compound & space group & functional & result \\
\hline
Au2CuTi2 & No. 12 & DFT-r2SCAN & maximum integrated spin magnetization within an atomic sphere 0.70 μ_B \\
BiMg5 & No. 59 & DFT-r2SCAN & plasma frequency ω_p 5.36 eV; rms Fermi velocity ⟨v_F²⟩^(1/2) 8.16 ×10⁵ m/s; resistivity–mean free path product (ρλ) 14.6 ×10⁻¹⁶ Ω m²; smallest principal plasma frequency 4.92 eV; highest plasma frequency ω_p in any direction 5.78 eV; figure of merit ρλ along the optimal transport axis 12.4 ×10⁻¹⁶ Ω m² \\
CdGeNa2S4 & No. 82 & r2SCAN+rVV10 & cell volume per atom 24.2 Å^3/atom \\
FeMnTi2 & No. 225 & DFT-r2SCAN & wavelength of the dip in R(λ) 470 nm; R_min at the reflectivity dip 43 % \\
Ac2HLiS3 & No. 71 & DFT-HSE06 & calculated bandgap 1.98 eV \\
Ag3Al5 & C2/m & DFT-r2SCAN & product of resistivity and electron mean free path along the least favourable axis 13.2 ×10⁻¹⁶ Ω m² \\
AuSb2Sr2 & No. 12 & DFT-HSE06 & calculated E_g (with SOC) 0.00 eV \\
GaCm3Br3 & No. 221 & DFT-HSE06 & calculated bandgap 0.00 eV \\
CeCsGeSe4 & No. 4 & r2SCAN+rVV10 shifted to the HSE06 gap & calculated offset of the absorption onset above the band gap 0.16 eV; photon energy at which the direct absorption coefficient reaches 10 μm⁻¹ 4.15 eV; linear absorption coefficient (direct transitions, 589 nm) 0.00 per μm; maximum theoretical PV efficiency for a 0.5-micrometer-thick absorber (direct absorption only) 5.4 % \\
AgCa2NpO6 & No. 12 & DFT-r2SCAN & cell volume per atom 14.5 Å^3/atom \\
CeIr2P2 & No. 129 & DFT-r2SCAN & relative change in magnetic moment per unit volumetric strain, (dM/M)/(dV/V) 2.87; inverse volume compressibility 188 GPa \\
CrSe4Te & No. 12 & r2SCAN+rVV10 & magnitude of the spin contribution to the chromium magnetic moment in the presence of SOC 2.75 μ_B; magnitude of the spin contribution to the selenium magnetic moment in the presence of SOC 0.14 μ_B \\